Simulation summary

| compound | symmetry | system | functional | remark | ΔE_sub [eV] |
|---|---|---|---|---|---|
| Mg2ScWO6 | No. 146 | point defect Ca(Mg) (site 2 of 2), sublattice concentration 1/8 | HSE06 | doubtful: it includes the strain energy of another functional's geometry | -0.57 |
| BiGaO2S | P4mm | P substituting for S, 1 in 6 | SevenNet-0 (machine-learned potential) | - | 1.85 |
| Pd13Al9 | No. 164 | point defect Co(Pd) (site 1 of 4), sublattice concentration 1/26 | r2SCAN+rVV10 | - | 0.96 |
| HfSb | No. 198 | point defect Nb(Hf), sublattice concentration 1/16 | PBEsol | - | 0.68 |
| Zr2NbSe6 | - | point defect Te(Se) (next to 1 Nb and 2 Zr) in a sheet, sublattice concentration 1/18 | HSE06 | doubtful: it includes the strain energy of another functional's geometry | 0.73 |
| ordered AgGa0.5Al0.5O2 | No. 82 | point defect Si(Ga), sublattice concentration 1/4 | PBEsol | - | -2.87 |
| SrPb2Te3 | No. 12 | point defect Bi(Pb), sublattice concentration 1/10 | r²SCAN | doubtful | 1.42 |
| Mg2ZrPt3 | No. 164 | point defect In(Mg) (site 3 of 3), sublattice concentration 1/12 | PBEsol | - | 0.48 |
| B1 InN | - | point defect Hg(In), sublattice concentration 1/16 | HSE06 | doubtful: it includes the strain energy of another functional's geometry | 3.64 |
| Sn3Ge2Se10 | P-3m1 | Pb substituting for Sn (site 2 of 2), 1 in 9 | rVV10 | - | 0.76 |
| WMo2Se2Te4 | No. 156 | point defect P(Te) (site 2 of 4), sublattice concentration 1/28 | rVV10 | - | 0.37 |
| MnZn2WO6 | No. 146 | point defect Ag(Mn), sublattice concentration 1/4 | PBEsol | not the ground state | 2.47 |